r2SCAN predicts that a neutral Ge monovacancy (site 9 of 11) in monoclinic SnGe11Si2 [Cm, No. 8] (42-atom cell) has a mean outward shift of the defect site's first shell of neighbours of -0.320 Å and a largest shift of a host atom of 0.514 Å. TASK predicts that the (100) surface of Cs2Rb2OAt2 [I4/mmm] (5.7 Å film) has an ionization energy of 2.65 eV. r2SCAN predicts that hexagonal Y2AuCuSi2 [P-6m2, No. 187] has a lattice constant a of 4.184 Å, a lattice constant c of 7.810 Å, a density of 6.934 g/cm³, a mean distance to the nearest neighbour of 2.635 Å and a shortest distance between two atoms of 2.416 Å. r2SCAN+SOC gives a neutral V-on-Ge antisite in V6WGe [Pm-3] (32-atom cell) a density of states within about 0.4 eV of the Fermi level of 0.947 states/eV per atom. PBEsol gives hexagonal Hf6Sb2As [P-62m, No. 189] (remark: without LO-TO splitting) a highest zone-center phonon of 277 cm⁻¹. HISS gives Y4SnSiS2 [I-4m2] a density of states within about 0.4 eV of the Fermi level of 0.132 states/eV per atom, a shear modulus (Hill average) of 51.54 GPa, a Young's modulus (Hill average) of 125.6 GPa, a highest zone-centre vibration of the computed cell of 294.5 cm⁻¹, a Poisson's ratio (Hill average) of 0.218 and a longitudinal speed of sound in a polycrystal of 5.466 km/s. PBEsol predicts that the (101) surface of FeCo4 [I4/m] (7.6 Å film) has a density of states within about 0.2 eV of the Fermi level of 1.190 states/eV per atom, a spin polarisation near the Fermi level of -67.44 % and a largest spin moment on one atom of 2.794 μB. HSE12s predicts that monoclinic BaInTaO5 [C2/c, No. 15] has a computed band gap of 4.53 eV.